First-principles data

Crystal; System; Functional; Cl-Al bond distance [angstrom]; Bond length between adsorbate Cl and surface Ge [angstrom]; z coordinate relative to the highest non-hydrogen atom of the slab without adsorbate [angstrom]
clean Ge(100)-p(2×2) surface with asymmetric dimers; Cl atom (bonded to Al, and to Ge of the surface) of intact adsorbed AlCl3, surface coverage 0.78 nm⁻²; r2SCAN+rVV10; 2.29; 2.48; 1.5